Calculated properties

bare W(110), reaction SiMe2(tBu)(NMe2) → SiMe2(tBu)* + NMe2* (SiMe2(tBu)(NMe2) = (tert-butyl)(dimethylamino)dimethylsilane), 1.13 nm² cell / r²SCAN+rVV10 / lower limit on the imaginary-mode wavenumber at the TS: 85 1/cm
bare (111) face of copper, reaction Cu(hfac)2 → Cu(hfac)* + hfac* (Cu(hfac)2 = bis(hexafluoroacetylacetonato)copper) at a full inhibitor layer of aniline (bound by aniline → C6H6N* + ½ H2; 5.4 per nm²), 1.48 nm² periodic slab model / rev-vdW-DF2//r²SCAN+rVV10 (remark: not checked against measurements; a lower path may exist; an inhibitor lifts off the surface, over an unknown barrier; crowded by its periodic images; from a constrained structure, not a true saddle; includes a rearrangement of the surface; the inhibitors move aside, over an unknown barrier) / activation barrier relative to the adsorbed state: 6.93 eV
TiN(111) capped with a complete NH layer in place of the next N layer, reaction N-H* + Hf(OtBu)4 → N-Hf(OtBu)3* + tBuOH (Hf(OtBu)4 = tetrakis(tert-butoxo)hafnium), A = 1.47 nm², P = 10 Pa / transition-state theory on r²SCAN+rVV10 (remark: this method missed its lab check on sticking probabilities; the saddle covers only part of the step) / activation energy for reaction out of the adsorbed state from the Arrhenius equation at 250 °C: 0.81 eV / log10 of the attempt frequency for reaction from the adsorbed state in s⁻¹ at 250 °C: 10.2 / log10[k(250 °C)/s⁻¹] for the adsorbed precursor state reacting: 2.4 / log10 of the reverse rate constant in s⁻¹ at 250 °C: 9.2 / decadic logarithm of the reaction probability per incident molecule at 250 °C: -8.2
unpassivated a-HfO₂ slab without adsorbates, reaction Ru(EtCp)2 → Ru(EtCp)* + EtCp* (Ru(EtCp)2 = bis(ethylcyclopentadienyl)ruthenium), 1.19 nm² periodic slab model / r²SCAN+rVV10 (remark: one patch of a glass that a learned potential made) / Bader charge of the reacting O atom at the transition state: -1.30 e / Bader charge of the reacting Hf atom at the transition state: 2.66 e / Bader charge of the reacting Ru atom at the transition state: 0.72 e
amorphous SiO₂ with 4.1 OH/nm², reaction O-H* + Cu(hfac)2 → O-Cu(hfac)* + Hhfac (Cu(hfac)2 = bis(hexafluoroacetylacetonato)copper) at a full inhibitor layer of (dimethylamino)trimethylsilane (bound by SiMe3(NMe2) + H* → SiC3H9* + C2H7N; 2.8 per nm²), less one molecule per cell,, A = 1.45 nm², P = 10 Pa / transition-state theory on optB88-vdW//r²SCAN+rVV10 (remark: not checked against measurements; an unconfirmed saddle; one patch of a glass that a learned potential made; the slab has a lower form; with estimated vibrations) / activation energy for reaction out of the adsorbed state from the Arrhenius equation at 250 °C: 1.20 eV / log10[k(250 °C)/s⁻¹] for the adsorbed precursor state reacting: 0.7 / log10 of the reverse rate constant in s⁻¹ at 250 °C: 10.9 / decadic logarithm of the reaction probability per incident molecule at 250 °C: -6.6
amorphous Al₂O₃ with 7.2 OH/nm², reaction O-H* + MoF6 → O-MoF5* + HF at a full inhibitor layer of acetic acid (bound by AcOH + OH* → C2H3O2* + H2O; 5.4 per nm²), A = 1.11 nm², P = 10 Pa / transition-state theory on r²SCAN+rVV10 (remark: not checked against measurements; from a constrained structure, not a true saddle; one patch of a glass that a learned potential made; the constraint may raise the top; the inhibitors move aside, over an unknown barrier; the reference layer relaxed to a lower form; the slab has a lower form; the true top may be higher; with estimated vibrations) / decadic logarithm of the reaction probability per incident molecule at 400 °C: -21.8
bare Ru(10-10), HfCl4 adsorbed on a full inhibitor layer of (dimethylamino)trimethylsilane (bound by SiMe3(NMe2) → SiC5H14N* + ½ H2; 2.2 per nm²), 0.92 nm² cell, gas at 10 Pa / transition-state theory on optB88-vdW//r²SCAN+rVV10 (remark: not checked against measurements; it binds more strongly between the inhibitors; its electronic state is in doubt; r2SCAN+rVV10's magnetism here may be an artefact; with estimated vibrations) / log10(θ) at adsorption-desorption equilibrium for the intact molecule, 250 °C, reactions ignored: -5.5
hydroxylated w-ZnO(0001) with 5.6 bridging OH nm⁻², reaction HfCl4 → HfCl3* + Cl* at a full inhibitor layer of butanethiol (bound by BuSH + OH* → C4H9S* + H2O; 5.5 per nm²), less one molecule per cell,, A = 1.44 nm², P = 10 Pa / transition-state theory on ωB97M-V//r²SCAN+rVV10 (remark: not checked against measurements; from a constrained structure, not a true saddle; the polar slab has an unscreened field; the top may be a constrained point on the way into the layer; the top of the way in, as none of the reaction's own was located; with estimated vibrations) / log10[k(250 °C)/s⁻¹] for the adsorbed precursor state reacting: 2.2
bare Co(0001), (2,4-dimethylpentadienyl)(ethylcyclopentadienyl)ruthenium adsorbed, 0.84 nm² cell, gas at 10 Pa / transition-state theory on optB88-vdW//r²SCAN+rVV10 (remark: not checked against measurements; a lower, reacted state exists) / log10(θ) at adsorption-desorption equilibrium for the intact molecule, 250 °C, reactions ignored: -2.8
amorphous Si₃N₄ with surface densities of 4.3 NH₂ and 4.3 NH per nm², reaction N-H* + Hf(NMe2)4 → N-Hf(NMe2)3* + HNMe2 (Hf(NMe2)4 = tetrakis(dimethylamido)hafnium) at a full inhibitor layer of octylphosphonic acid (bound by OctPO3H2 + NH2* → PC8H18O3* + NH3; 4.3 per nm²), A = 1.16 nm², P = 10 Pa / transition-state theory on ωB97M-V//r²SCAN+rVV10 (remark: not checked against measurements; from a constrained structure, not a true saddle; its edge-sharing tetrahedra may be unusually reactive; one patch of a glass that a learned potential made; other bonds change too; the final products' energy is unknown; the slab has a lower form; with estimated vibrations) / log₁₀ of the net reaction rate per surface site (s⁻¹) at 150 °C, side reactions ignored: -144.2 / log₁₀ of the net reaction rate per surface site (s⁻¹) at 250 °C, side reactions ignored: -117.9 / log₁₀ of the net reaction rate per surface site (s⁻¹) at 350 °C, side reactions ignored: -100.1
pair of bare Cu(110) and, as its reference, amorphous SiO₂ with 4.1 OH/nm², initial uptake of tricarbonyl(trimethylenemethane)ruthenium with no inhibitor, precursor pressure of 10 Pa / transition-state theory on r²SCAN+rVV10 (no better than guessing on published processes) (remark: this method missed its lab check on sticking probabilities; first steps on ideal surfaces, not a film's selectivity; one patch of a glass that a learned potential made; the reference surface relaxed to a lower form; the slab has a lower form; this approach missed its lab check on selectivity; uptake on Cu(110) may be too high) / log10 of the relative uptake rate on Cu(110) versus SiO₂ at 150 °C: 7.6